Simulation summary

With PET-OMat-S+D3(BJ) (machine-learned potential), we obtain for BeZnTe2 (P-4m2) (-0.75% biaxial strain in the (001) plane) an average volume per atom of 24.7 Å3/atom. With PBEsol, we obtain for Ta4Nb3 (P6/mmm, #191) a N(E) within ~0.2 eV of E_F of 0.991 states/eV per atom, a Voigt–Reuss–Hill shear modulus of 50.23 GPa, a polycrystalline Young's modulus (Hill) of 138.7 GPa, an elastic tensor component C11 of 276.2 GPa, an elastic tensor component C12 of 151.2 GPa and an elastic tensor component C13 of 144.2 GPa. Calculations on SrPbMo2O8 (I-4, #82) (+0.8% [001] uniaxial strain) with PBEsol yield a theoretical E_gap of 2.92 eV. With HSE06, we obtain for SrHOF (P6_3mc, #186) an average volume per atom of 13.7 Å3/atom.